Computed values

compound  symmetry  system  method  result
MgGa<sub>2</sub>SnO<sub>6</sub>  R3  conduction-band electrons  r²SCAN + SOC  thermopower S with 1e+18 carriers/cm³ at 600 K -417 uV/K; thermopower S with 1e+19 carriers/cm³ at 600 K -226 uV/K; thermopower S with 1e+20 carriers/cm³ at 600 K -77 uV/K
SrPS<sub>4</sub>  P-1  holes  r²SCAN + SOC  thermopower S with 1e+18 carriers/cm³ at 600 K 610 uV/K; thermopower S with 1e+19 carriers/cm³ at 600 K 412 uV/K; thermopower S with 1e+20 carriers/cm³ at 600 K 225 uV/K; thermopower S with 1e+21 carriers/cm³ at 600 K 76 uV/K